DFT results

PBEsol interface line-up with HSE06 oxide band edges predicts that the HfN-gated stack (high-k: 2.4 nm HfO2, IL: 0.5 nm SiO2) with the O plane co-doped with 2 C and 1 N has a Φ_m,eff of 4.38 eV.
PBEsol interface lineup with HSE06 oxide band edges predicts that the TiC/HfO2 (1.8 nm)/SiO2 (0.7 nm) gate stack with 1 Al in the cap plane, 2 N in the oxygen plane and 4 Al in the contact plane has a Φ_m,eff of 4.52 eV.